Within r²SCAN+D4, Hg₂AlCl₄ (space group P-1) is found to have a magnetic moment of 0.00 μB per atom. Hf₃Ni₂Os₃B₂ (space group Cmmm) was studied in r2SCAN meta-GGA, where its magnetic moment equals 0.00 μB per atom. Na₂PtBe (space group P6₃/mmc) was studied in r²SCAN+rVV10, where its magnetic moment equals 0.00 μB per atom. LiAsTeS (space group Cm) was studied in r²SCAN+D4, where its magnetic moment equals 0.00 μB per atom. auric chloride (AuCl₃) (space group P2₁/c) was studied in r²SCAN+D4, where its magnetic moment equals 0.00 μB per atom. Lu₂U₄O₁₃ (space group C2/m) was studied in r2SCAN meta-GGA, where its magnetic moment equals 0.00 μB per atom. Within r²SCAN+rVV10, RbPt₂Sb₂ (space group I4/mmm) is found to have a magnetic moment of 0.00 μB per atom. BaTh2TeSe4 (space group Pmc21) was studied in r²SCAN+rVV10, where its magnetic moment equals 0.00 μB per atom. Within HSE06 hybrid DFT, lithium hydrogen fluoride (LiHF₂) (space group R-3m) is found to have a magnetic moment of 0.00 μB per atom. Within HSE06 hybrid DFT, K₂FeIO₆ (space group Fm-3m) is found to have a magnetic moment of 0.00 μB per atom. Within r2SCAN meta-GGA, Ti₂SnN (space group P6₃/mmc) is found to have a magnetic moment of 0.00 μB per atom. Within DFT (PBE), Ba2OsO6 (space group Fm-3m) is found to have a magnetic moment of 0.00 μB per atom. Within r2SCAN meta-GGA, Ti₃P (space group I-4) is found to have a magnetic moment of 0.00 μB per atom. Within r²SCAN+rVV10, SbAsS₃ (space group Pnn2) is found to have a magnetic moment of 0.00 μB per atom. KNaAu₂S₄ (space group P4/m) was studied in r2SCAN meta-GGA, where its magnetic moment equals 0.00 μB per atom. LuSc(BO₃)₂ (space group R-3) was studied in r2SCAN meta-GGA, where its magnetic moment equals 0.00 μB per atom. Within r²SCAN+U, Ni₂MnCl₆ (space group P-31m) (remark: the magnetic order is undecided) is found to have a magnetic moment of 0.00 μB per atom. Within r²SCAN+rVV10, Li₄H₂B₄O₉ (space group C2) is found to have a magnetic moment of 0.00 μB per atom. Within rev-vdW-DF2, SiS2 (space group P3121) is found to have a magnetic moment of 0.00 μB per atom. K₆Ni₂Sn₅As₇ (space group P3m1) was studied in r2SCAN meta-GGA, where its magnetic moment equals 0.00 μB per atom. Within r2SCAN meta-GGA, CaEu₄Br₄F₆ (space group I4/mmm) (remark: the magnetic order is undecided) is found to have a magnetic moment of 1.87 μB per atom. Within DFT (PBE), MnNiPt (space group Pmma) is found to have a magnetic moment of 0.00 μB per atom. Within DFT (PBE), ScTa₅Pt₂ (space group P-4m2) is found to have a magnetic moment of 0.00 μB per atom. Ca₂ThI₆ (space group P3m1) was studied in r²SCAN+rVV10, where its magnetic moment equals 0.00 μB per atom. Tm2O3 (space group C2/m) was studied in DFT (PBEsol) (remark: 4f moments left out), where its magnetic moment equals 0.00 μB per atom. Within r2SCAN meta-GGA, SbBO₄ (space group Cmcm) is found to have a magnetic moment of 0.00 μB per atom. iron monoselenide (FeSe) (space group Pnma) was studied in r²SCAN+rVV10, where its magnetic moment equals 0.00 μB per atom. Within HSE06 hybrid DFT, lithium perchlorate (LiClO₄) (space group P-43m) is found to have a magnetic moment of 0.00 μB per atom. NaAgAl₂S₄ (space group I-4) was studied in HSEsol, where its magnetic moment equals 0.00 μB per atom. GdTi₃Te₆ (space group R-3) was studied in r²SCAN+rVV10, where its magnetic moment equals 1.00 μB per atom. Ce₂Rh₃Ga (space group R-3m) was studied in r2SCAN meta-GGA, where its magnetic moment equals 0.24 μB per atom. Within r2SCAN meta-GGA, TlSrHfTaO₆ (space group F-43m) is found to have a magnetic moment of 0.00 μB per atom.